Fe₂SeI₄ (C2, no. 5) | DFT (r2SCAN) | largest atomic moment 3.47 μB | magnetisation 0.00 T | lead of parallel spins over the best other order -297 meV per magnetic atom
Rb3FeO3 (C2/m) | r²SCAN+rVV10 | largest atomic moment 3.51 μB | magnetisation 0.00 T | lead of parallel spins over the best other order -91 meV per magnetic atom
Rb₂HgMnF₆ (Fm3̄m, no. 225) | r²SCAN+U | largest atomic moment 4.18 μB | magnetisation 0.00 T | lead of parallel spins over the best other order -18 meV per magnetic atom
ThCoCu₄ (Cmmm, no. 65) | DFT (r2SCAN) | largest atomic moment 1.51 μB | magnetisation 0.00 T | size of the spin polarisation at Fermi level 0.0 % | lead of parallel spins over the best other order -48 meV per magnetic atom
Ce₂Pt₈Zn₉ (R3̄m, no. 166) | DFT (PBE) | largest atomic moment 0.43 μB | magnetisation 0.00 T | size of the spin polarisation at Fermi level 0.0 % | lead of parallel spins over the best other order -3 meV per magnetic atom
Ca₄PrPd₂Cd₃ (P4/mmm, no. 123) | DFT (r2SCAN) (remark: 4f moments left out; the magnetic order is undecided) | largest atomic moment 0.18 μB | magnetisation 0.01 T | size of the spin polarisation at Fermi level 0.0 % | lead of parallel spins over the best other order -2 meV per magnetic atom
ZrCl₃ (Cmcm, no. 63) | r²SCAN+D4 | largest atomic moment 0.54 μB | magnetisation 0.12 T
GdSI (P2₁/c, no. 14) | r²SCAN+D3 | largest atomic moment 6.98 μB | magnetisation 0.00 T | lead of parallel spins over the best other order -2 meV per magnetic atom
K₄Ni₃O₆ (C2/m, no. 12) | DFT (r2SCAN) | largest atomic moment 0.47 μB | magnetisation 0.11 T | size of the spin polarisation at Fermi level 100 % | lead of parallel spins over the best other order 0.0 meV per magnetic atom
SrMnAs₂ (Pnma, no. 62) | DFT (r2SCAN) | largest atomic moment 3.90 μB | magnetisation 0.00 T | size of the spin polarisation at Fermi level 0.0 % | lead of parallel spins over the best other order -478 meV per magnetic atom
Fe₃O₄ (Imma, no. 74) | PBE+U | largest atomic moment 3.87 μB | magnetisation 0.60 T | lead of parallel spins over the best other order -242 meV per magnetic atom; vs measured: Fe3O4 (Fd-3m): ordered moment 4 μB (powder, for Fe, 298 K, A (tetrahedral) site, room temperature uncertain); Fe3O4 (inverse spinel, Fd-3m): saturation magnetisation 0.603 T (saturation)
Hf₂ReMn (Fm3̄m, no. 225) | DFT (PBEsol) | largest atomic moment 1.12 μB | magnetisation 0.00 T | size of the spin polarisation at Fermi level 0.0 % | lead of parallel spins over the best other order -6 meV per magnetic atom